Calculated properties

[PBE+D3(BJ)] BiSbTe2 (space group P3m1, #156), point defect Mo_Sb (site 3 of 3), 1 in 9 (remark: doubtful): total spin magnetic moment of the cell = 3 Bohr magnetons